Calculated properties

## CHNH adsorbed on Co/Si-terminated CoSi(100)
rev-vdW-DF2 results
remark: this method missed its lab check
formation energy (against CH4(g), NH3(g) and H2(g)): 1.17 eV